Compound & Space group & Theory & Largest persistent d-electron local moment in the paramagnet [Bohr magnetons] & Largest instantaneous d-shell magnetic moment [Bohr magnetons] & Effective mass enhancement \\
\hline
V6AlN & R-3, no. 148 & PBEsol+DMFT & 0.267 & 1.900 & 1.390 \\